Simulation summary

crystal  space group  case  theory  minimum Se–In interatomic distance in charge state 0 [Å]  off-center displacement of Se (charge state 0) [Å]
bixbyite In2O3  Ia-3  Se_O  r²SCAN  2.41  0.31